{"formula": "bare TiN(100)", "case": "MoCl5 adsorbed on a full inhibitor layer of butylamine (bound by BuNH2 → C4H10N* + ½ H2; 5.6 per nm²), less one molecule per cell,, 1.78 nm² cell", "xc": "transition-state theory on optB88-vdW//r²SCAN+rVV10", "remark": "not checked against measurements; with estimated vibrations", "molecular desorption activation energy from the local Arrhenius slope at 400 °C [eV]": 2.77, "log10[k_des,mol (s⁻¹)] at 250 °C": -7.5, "log10[k_des,mol (s⁻¹)] at 400 °C": -1.5, "log10[k_des,mol (s⁻¹)] at 550 °C": 2.3}
{"formula": "clean tungsten (110) surface", "case": "MoF6 adsorbed on a full inhibitor layer of aniline (bound by aniline → C6H6N* + ½ H2; 2.7 per nm²), less one molecule per cell,, simulation cell cross-section 1.48 nm²", "xc": "transition-state theory on r²SCAN+rVV10", "remark": "not checked against measurements; with estimated vibrations", "molecular desorption activation energy from the local Arrhenius slope at 400 °C [eV]": 4.74, "log10 A (s⁻¹), molecular desorption, 400 °C": 16.6, "log10[k_des,mol (s⁻¹)] at 250 °C": -29.1, "log10[k_des,mol (s⁻¹)] at 400 °C": -18.9, "log10[k_des,mol (s⁻¹)] at 550 °C": -12.5}
{"formula": "OH-terminated amorphous Al2O3 (7.2 OH nm⁻²)", "case": "(cyclopentadienyl)indium adsorbed on a full inhibitor layer of (dimethylamino)trimethylsilane (bound by SiMe3(NMe2) + H* → SiC3H9* + C2H7N; 2.7 per nm²), less one molecule per cell,, simulation cell cross-section 1.11 nm²", "xc": "transition-state theory on rev-vdW-DF2//r²SCAN+rVV10", "remark": "not checked against measurements; one patch of a glass that a learned potential made; the slab has a lower form; with estimated vibrations", "molecular desorption activation energy from the local Arrhenius slope at 250 °C [eV]": 0.65, "log10[k_des,mol (s⁻¹)] at 150 °C": 8.3, "log10[k_des,mol (s⁻¹)] at 250 °C": 9.8, "log10[k_des,mol (s⁻¹)] at 350 °C": 10.8}
{"formula": "bare Ru(0001)", "case": "dimethylbis(methylcyclopentadienyl)hafnium adsorbed on a full inhibitor layer of aniline (bound by aniline → C6H6N* + ½ H2; 1.9 per nm²), 1.57 nm² cell", "xc": "transition-state theory on optB88-vdW//r²SCAN+rVV10", "remark": "not checked against measurements; with estimated vibrations", "molecular desorption activation energy from the local Arrhenius slope at 250 °C [eV]": 1.01, "log10[k_des,mol (s⁻¹)] at 150 °C": 6.4, "log10[k_des,mol (s⁻¹)] at 250 °C": 8.7, "log10[k_des,mol (s⁻¹)] at 350 °C": 10.2}